Calculated properties

Task: estimate the DLPNO-CCSD(T)/CBS//B3LYP-D4 plus ωB97M-V/SMD solvation result for the aqueous cleavage of the Si-N bond of SiF3-N(SiH3)2 (a cluster model of silicon nitride) by water (no further explicit waters, etchant at 1 mol/L, an alternative to the lowest path found, associative path) (remark: this method missed its lab check; ωB97M-V's Si-N barriers are far below those from measured etch rates).
Answer: free energy of activation ΔG_act (25 °C, max. rise from reactants or any prior minimum) 125.1 kJ/mol

Q: What does ωB97M-V/C-PCM//B3LYP-D4 give for the aqueous cleavage of the Ge-O bond of Ge(OH)3-OSiH3 (a cluster model of SiGe's oxide) by water (2 further explicit waters, in pure water, associative path) (remark: this method missed its lab check)?
A: The free energy of activation ΔG_act (25 °C, max. rise from reactants or any prior minimum) is 69.5 kJ/mol and the log10 of the pseudo-first-order Eyring rate constant per bond in s⁻¹ at 25 °C in pure water is 0.6.

Task: estimate the PBE0-D3(BJ)/SMD//B3LYP-D4 result for the aqueous cleavage of the Nb-N bond of NbO(OH)2-NHNbO(OH)2 (a cluster model of the oxidised surface of a nitride of Nb) by OH⁻ (3 further explicit waters, etchant at 1 mol/L, hydrolysis) (remark: this method missed its lab check; the metal has fewer neighbors than in many solids, so may react far more easily than its film; the metal may hold too few waters; ωB97M-V's barriers on metals are below measured ones; forms with a further bridge, which can be much lower, were left out).
Answer: free energy of activation ΔG_act (25 °C, max. rise from reactants or any prior minimum) 30.6 kJ/mol and log10(k_Eyring/s⁻¹) per bond at 25 °C with 1 mol/L etchant 7.4

Q: What does ωB97M-V/C-PCM//B3LYP-D4 give for Ge–Si bond cleavage in GeH2(OH)-SiH3 (a cluster model of SiGe) by aqueous F⁻ in the presence of NH4⁺ (associative route in 1 M pre-associated etchant with 3 extra explicit solvent waters) (remark: this method missed its lab check; ωB97M-V's barriers for Ge and SiGe are far above those from measured etch rates)?
A: The free energy of activation ΔG_act (25 °C, max. rise from reactants or any prior minimum) is 136.5 kJ/mol and the decadic logarithm of the Eyring–Polanyi rate per bond in s⁻¹ at 25 °C with the pre-formed etchant complex at 1 mol dm⁻³ is -11.1.

Task: estimate the DLPNO-CCSD(T)/CBS//B3LYP-D4 plus ωB97M-V/SMD solvation result for the aqueous cleavage of the Si-N bond of Si(OH)3-NHSiH3 (a cluster model of silicon nitride) by water (2 further explicit waters, in pure water, associative path) (remark: this method missed its lab check; ωB97M-V's Si-N barriers are far below those from measured etch rates).
Answer: free energy of activation ΔG_act (25 °C, max. rise from reactants or any prior minimum) 103.8 kJ/mol and log10 of the pseudo-first-order Eyring rate constant per bond in s⁻¹ at 25 °C in pure water -5.4

Task: estimate the ωB97M-V/SMD//B3LYP-D4 result for the aqueous oxidation of the Si-Si bond of SiF2-Si on an edge of a ten-atom cage cut from silicon and capped with H, as on a (100) face (a cluster model of silicon) by H2O2 with HF (3 further explicit waters, etchant at 1 mol/L, its parts already together, multistep oxidation) (remark: this method missed its lab check).
Answer: free energy of activation ΔG_act (25 °C, max. rise from reactants or any prior minimum) 58.6 kJ/mol and decadic logarithm of the Eyring–Polanyi rate per bond in s⁻¹ at 25 °C with the pre-formed etchant complex at 1 mol dm⁻³ 2.5

Q: What does r2SCAN-D4/SMD//B3LYP-D4 give for the wet-etch step in which HF and H3O⁺ in water jointly break the Ge-Si bond of the SiGe cluster model GeH(OH)2-SiH3 (3 extra explicit H2O, [preassociated etchant] = 1 M, associative alternative to the lowest-energy path found) (remark: this method missed its lab check; ωB97M-V's barriers for Ge and SiGe are far above those from measured etch rates)?
A: The free energy of activation ΔG_act (25 °C, max. rise from reactants or any prior minimum) is 163.2 kJ/mol.

Q: What does DLPNO-CCSD(T)/CBS//B3LYP-D4 plus ωB97M-V/SMD solvation give for the aqueous oxidation of the Si-H bond of SiH(SiH3)2-H (a cluster model of silicon) by H2O2 (1 further explicit water, etchant at 1 mol/L, an alternative to the lowest path found, one-step oxidation) (remark: this method missed its lab check)?
A: The free energy of activation ΔG_act (25 °C, max. rise from reactants or any prior minimum) is 164.8 kJ/mol.

Task: estimate the ωB97M-V/SMD//B3LYP-D4 result for OH⁻-mediated Ge–Si bond breaking with N(CH3)4⁺ participation in the SiGe model compound GeH(SiH3)(OH)-SiH3 in water (3 extra explicit H2O, [preassociated etchant] = 1 M, associative alternative to the lowest-energy path found) (remark: this method missed its lab check; the vibrations don't confirm a saddle; ωB97M-V's barriers for Ge and SiGe are far above those from measured etch rates).
Answer: free energy of activation ΔG_act (25 °C, max. rise from reactants or any prior minimum) 80.6 kJ/mol

Task: estimate the ωB97M-V/SMD//B3LYP-D4 result for the oxidation of the Si-C linkage of the cluster Si(OH)2F-CH3, modelling a low-dielectric-constant organosilicate, by aqueous H2O2 in the presence of F⁻ (3 extra explicit H2O, preassociated etchant at 1 mol/L, multistep oxidation) (remark: this method missed its lab check; probably too high, as this functional overestimates saddles with a long O-O bond).
Answer: free energy of activation ΔG_act (25 °C, max. rise from reactants or any prior minimum) 143.2 kJ/mol and decadic logarithm of the Eyring–Polanyi rate per bond in s⁻¹ at 25 °C with the pre-formed etchant complex at 1 mol dm⁻³ -12.3

Q: What does DLPNO-CCSD(T)/CBS//B3LYP-D4 plus ωB97M-V/SMD solvation give for the aqueous cleavage of the Si-C bond of Si(OH)3-CH3 (a cluster model of a low-k organosilicate) by water (1 further explicit water, in pure water, an alternative to the lowest path found, dissociative path) (remark: this method missed its lab check; rough, as a constrained structure stands in for a saddle)?
A: The free energy of activation ΔG_act (25 °C, max. rise from reactants or any prior minimum) is 235.1 kJ/mol.

Task: estimate the LC-ωPBE-D3(BJ)/SMD//B3LYP-D4 result for H3PO4-promoted Si–N bond cleavage by H2O in aqueous solution at a SiH-NH corner of the silicon nitride model cage Si4(NH)6 (H on the other corners) (3 additional explicit waters, etchant concentration 1 mol/L, associative mechanism, alternative to the lowest-energy path located) (remark: this method missed its lab check; ωB97M-V's Si-N barriers are far below those from measured etch rates).
Answer: free energy of activation ΔG_act (25 °C, max. rise from reactants or any prior minimum) 19.9 kJ/mol

Task: estimate the PBE0-D3(BJ)/SMD//B3LYP-D4 result for the aqueous cleavage of the Al-N bond of Al(OH)2(H2O)-NH2 (a cluster model of AlN) by OH⁻ (3 further explicit waters, etchant at 1 mol/L, hydrolysis) (remark: this method missed its lab check; the metal has fewer neighbors than in many solids, so may react far more easily than its film; the metal may hold too few waters; ωB97M-V's barriers on metals are below measured ones).
Answer: free energy of activation ΔG_act (25 °C, max. rise from reactants or any prior minimum) 3.4 kJ/mol and log10(k_Eyring/s⁻¹) per bond at 25 °C with 1 mol/L etchant 12.2

Q: What does ωB97M-V/C-PCM//B3LYP-D4 give for the aqueous cleavage of the Ga-O bond of Ga(OH)2(H2O)-OGa(OH)2(H2O) (a cluster model of Ga2O3) by two HF (3 further explicit waters, etchant at 1 mol/L, its parts already together, a path on which the metal first binds the new group) (remark: this method missed its lab check; the metal has fewer neighbors than in many solids, so may react far more easily than its film; the metal may hold too few waters; ωB97M-V's barriers on metals are below measured ones; forms with a further bridge, which can be much lower, were left out)?
A: The free energy of activation ΔG_act (25 °C, max. rise from reactants or any prior minimum) is 43.9 kJ/mol and the decadic logarithm of the Eyring–Polanyi rate per bond in s⁻¹ at 25 °C with the pre-formed etchant complex at 1 mol dm⁻³ is 5.1.

Task: estimate the r2SCAN-D4/SMD//B3LYP-D4 result for HF2⁻-mediated Sn–O bond scission in the SnO2 model cluster Sn(OH)3-OSn(OH)3 in water (6 additional explicit water molecules, 1 M etchant, pathway in which the metal first binds the incoming group) (remark: this method missed its lab check; the metal has fewer neighbors than in many solids, so may react far more easily than its film; the metal may hold too few waters; ωB97M-V's barriers on metals are below measured ones; forms with a further bridge, which can be much lower, were left out).
Answer: free energy of activation ΔG_act (25 °C, max. rise from reactants or any prior minimum) 53.6 kJ/mol and log10(k_Eyring/s⁻¹) per bond at 25 °C with 1 mol/L etchant 3.4

Task: estimate the DLPNO-CCSD(T)/CBS//B3LYP-D4 plus ωB97M-V/SMD solvation result for splitting of Si(OH)3–CH3 (a cluster mimicking low-k organosilica) at the Si–C bond by HF under aqueous conditions (plus 4 explicit H2O, etchant conc. 1 M, proceeding associatively) (remark: this method missed its lab check).
Answer: free energy of activation ΔG_act (25 °C, max. rise from reactants or any prior minimum) 176.9 kJ/mol and log10(k_Eyring/s⁻¹) per bond at 25 °C with 1 mol/L etchant -18.2

Q: What does ωB97M-V/C-PCM//B3LYP-D4 give for the aqueous cleavage of the Ge-Se bond of GeH2(OH)-SeGeH3 (a cluster model of GeSe) by HBr (3 further explicit waters, etchant at 1 mol/L, its parts already together, direct path with no adduct) (remark: this method missed its lab check; the vibrations don't confirm a saddle)?
A: The free energy of activation ΔG_act (25 °C, max. rise from reactants or any prior minimum) is 77.9 kJ/mol and the decadic logarithm of the Eyring–Polanyi rate per bond in s⁻¹ at 25 °C with the pre-formed etchant complex at 1 mol dm⁻³ is -0.8.

Q: What does LC-ωPBE-D3(BJ)/SMD//B3LYP-D4 give for the aqueous cleavage of the Si-O bond of Si(CH=CH2)(CH3)2-OSiH3 (a cluster model of a silylated oxide or low-k film) by HF2⁻ (plus 3 explicit H2O, etchant conc. 1 M, proceeding associatively) (remark: this method missed its lab check)?
A: The free energy of activation ΔG_act (25 °C, max. rise from reactants or any prior minimum) is 82.9 kJ/mol and the log10(k_Eyring/s⁻¹) per bond at 25 °C with 1 mol/L etchant is -1.7.

Task: estimate the LC-ωPBE-D3(BJ)/SMD//B3LYP-D4 result for the aqueous cleavage of the Ge-O bond of Ge(SiH3)3-OH (a cluster model of SiGe) by HF with H3O⁺ (3 further explicit waters, etchant at 1 mol/L, its parts already together, an alternative to the lowest path found, direct path with no adduct) (remark: this method missed its lab check; rough, as a constrained structure stands in for a saddle).
Answer: free energy of activation ΔG_act (25 °C, max. rise from reactants or any prior minimum) 36.8 kJ/mol

Q: What does ωB97M-V/C-PCM//B3LYP-D4 give for the Ge–H bond of the Ge cluster Ge(GeH3)3–H oxidized by aqueous H2O2 in the presence of HF (extra explicit H2O: 3, etchant: 1 M and preassociated, oxidation: single-step) (remark: this method missed its lab check; B3LYP-D4 and ωB97M-V disagree, so the saddle may be misplaced; probably too high, as this functional overestimates saddles with a long O-O bond; ωB97M-V's barriers for Ge and SiGe are far above those from measured etch rates)?
A: The free energy of activation ΔG_act (25 °C, max. rise from reactants or any prior minimum) is 155.9 kJ/mol and the decadic logarithm of the Eyring–Polanyi rate per bond in s⁻¹ at 25 °C with the pre-formed etchant complex at 1 mol dm⁻³ is -14.5.

Task: estimate the ωB97M-V/SMD//B3LYP-D4 result for Si-N bond scission by aqueous HF in SiF3-N(SiH3)2 (a model cluster for Si3N4) (4 additional explicit waters, etchant concentration 1 mol/L, associative mechanism, alternative to the lowest-energy path located) (remark: this method missed its lab check; ωB97M-V's Si-N barriers are far below those from measured etch rates).
Answer: free energy of activation ΔG_act (25 °C, max. rise from reactants or any prior minimum) 35.4 kJ/mol

Q: What does ωB97M-V/C-PCM//B3LYP-D4 give for the aqueous cleavage of the Si-O bond of SiH(CH3)2-OSiH3 (a cluster model of a silylated oxide or low-k film) by water (3 further explicit waters, in pure water, direct path with no adduct) (remark: this method missed its lab check)?
A: The free energy of activation ΔG_act (25 °C, max. rise from reactants or any prior minimum) is 128.1 kJ/mol and the log10 of the pseudo-first-order Eyring rate constant per bond in s⁻¹ at 25 °C in pure water is -9.7.

Q: What does ωB97M-V/SMD//B3LYP-D4 give for the HF2⁻-induced splitting of the Si–N bond of the water-solvated silicon nitride cluster Si(NH2)3-NH2 (no explicit water beyond the model, etchant concentration 1 mol·L⁻¹, associative mechanism) (remark: this method missed its lab check; with so few waters the barrier may be far off; ωB97M-V's Si-N barriers are far below those from measured etch rates)?
A: The free energy of activation ΔG_act (25 °C, max. rise from reactants or any prior minimum) is 67.2 kJ/mol, the log10(k_Eyring/s⁻¹) per bond at 25 °C with 1 mol/L etchant is 1.0 and the base-10 logarithm of the second-order rate constant per bond in L/(mol·s) from the Eyring equation at 25 °C and infinite dilution is 1.0.

Task: estimate the PBE0-D3(BJ)/SMD//B3LYP-D4 result for Ge-H scission by NH2O⁻ (aq., GeH(SiH3)2-H cluster for SiGe) (adduct-free direct pathway, 1 M etchant, 3 added explicit waters) (remark: this method missed its lab check; ωB97M-V's barriers for Ge and SiGe are far above those from measured etch rates).
Answer: free energy of activation ΔG_act (25 °C, max. rise from reactants or any prior minimum) 124.1 kJ/mol and log10(k_Eyring/s⁻¹) per bond at 25 °C with 1 mol/L etchant -9.0

Task: estimate the LC-ωPBE-D3(BJ)/SMD//B3LYP-D4 result for H3PO4 attack on a SiF3-OSi(OH)3 cluster representing SiO2 with Si–O bond rupture in aqueous medium (2 additional explicit waters, etchant concentration 1 mol/L, associative mechanism, alternative to the lowest-energy path located) (remark: this method missed its lab check).
Answer: free energy of activation ΔG_act (25 °C, max. rise from reactants or any prior minimum) 59.6 kJ/mol

Q: What does PBE0-D3(BJ)/SMD//B3LYP-D4 give for Si–N bond cleavage in the silicon nitride cluster model Si(NHSiH3)(OH)2-NHSiH3 by F⁻ with NH4⁺ in aqueous solution (associative route in 1 M pre-associated etchant with 3 extra explicit solvent waters) (remark: this method missed its lab check; ωB97M-V's Si-N barriers are far below those from measured etch rates)?
A: The free energy of activation ΔG_act (25 °C, max. rise from reactants or any prior minimum) is 47.7 kJ/mol and the decadic logarithm of the Eyring–Polanyi rate per bond in s⁻¹ at 25 °C with the pre-formed etchant complex at 1 mol dm⁻³ is 4.4.

Q: What does r2SCAN-D4/SMD//B3LYP-D4 give for the reaction of OH⁻(aq) with the low-k SiOCH model cluster Si(CH3)(OH)2-OSiH3 that cleaves the Si–O bond (plus 6 explicit H2O, etchant conc. 1 M, proceeding associatively) (remark: this method missed its lab check)?
A: The free energy of activation ΔG_act (25 °C, max. rise from reactants or any prior minimum) is 62.9 kJ/mol and the log10(k_Eyring/s⁻¹) per bond at 25 °C with 1 mol/L etchant is 1.8.

Q: What does DLPNO-CCSD(T)/CBS//B3LYP-D4 plus ωB97M-V/SMD solvation give for the H2F3⁻-induced splitting of the Si–N bond of the water-solvated silicon nitride cluster Si(NH2)(OH)2-NH2 (plus 3 explicit H2O, etchant conc. 1 M, proceeding associatively) (remark: this method missed its lab check; ωB97M-V's Si-N barriers are far below those from measured etch rates)?
A: The free energy of activation ΔG_act (25 °C, max. rise from reactants or any prior minimum) is 36.6 kJ/mol and the log10(k_Eyring/s⁻¹) per bond at 25 °C with 1 mol/L etchant is 6.4.

Q: What does ωB97M-V/SMD//B3LYP-D4 give for the aqueous cleavage of the Si-Si bond of SiH2F-SiH3 (a cluster model of silicon) by OH⁻ with N(CH3)4⁺ (3 further explicit waters, etchant at 1 mol/L, its parts already together, associative path) (remark: this method missed its lab check; rough, as its top isn't a saddle)?
A: The free energy of activation ΔG_act (25 °C, max. rise from reactants or any prior minimum) is 27.4 kJ/mol and the decadic logarithm of the Eyring–Polanyi rate per bond in s⁻¹ at 25 °C with the pre-formed etchant complex at 1 mol dm⁻³ is 8.0.

Q: What does ωB97M-V/C-PCM//B3LYP-D4 give for H3PO4 attack on a Si(OH)3-OSi(OH)3 cluster representing SiO2 with Si–O bond rupture in aqueous medium (6 additional explicit waters, etchant concentration 1 mol/L, associative mechanism, alternative to the lowest-energy path located) (remark: this method missed its lab check)?
A: The free energy of activation ΔG_act (25 °C, max. rise from reactants or any prior minimum) is 78.7 kJ/mol.

Q: What does ωB97M-V/C-PCM//B3LYP-D4 give for H3PO4 attack on a Si(OSiH3)F2-OSiH3 cluster representing SiO2 with Si–O bond rupture in aqueous medium (with 1 additional explicit H₂O, etchant 1 mol/L, alternative associative mechanism, not the lowest-barrier path found) (remark: this method missed its lab check)?
A: The free energy of activation ΔG_act (25 °C, max. rise from reactants or any prior minimum) is 69.4 kJ/mol.

Task: estimate the ωB97M-V/SMD//B3LYP-D4 result for the cleavage of the In–O bond by aqueous Cl⁻ in the In(OH)2(H2O)-OIn(OH)2(H2O) cluster model of In2O3 (3 additional explicit water molecules, 1 M etchant, pathway in which the metal first binds the incoming group) (remark: this method missed its lab check; the metal has fewer neighbors than in many solids, so may react far more easily than its film; the metal may hold too few waters; ωB97M-V's barriers on metals are below measured ones; forms with a further bridge, which can be much lower, were left out).
Answer: free energy of activation ΔG_act (25 °C, max. rise from reactants or any prior minimum) 42.1 kJ/mol and log10(k_Eyring/s⁻¹) per bond at 25 °C with 1 mol/L etchant 5.4